crystal & space group & functional & vibrational free energy at 50 K [meV per atom] & vibrational free energy at 100 K [meV per atom] & vibrational free energy at 200 K [meV per atom] & vibrational free energy at 298 K [meV per atom] & vibrational free energy at 600 K [meV per atom] & vibrational free energy at 1000 K [meV per atom] \\
\hline
In2GeS4 & No. 62 & DFT-r2SCAN & 34 & 29 & 10 & -19 & -151 & -386 \\
Pb2OF2 & No. 137 & DFT-r2SCAN & 32 & 27 & 5 & -28 & -169 & -416 \\
Ba4MnGa2S6F4 & No. 64 & DFT-r2SCAN & 34 & 30 & 11 & -18 & -149 & -382 \\
Ba2Ag2SbP & No. 187 & r2SCAN+rVV10 & 19 & 11 & -18 & -59 & -228 & -513 \\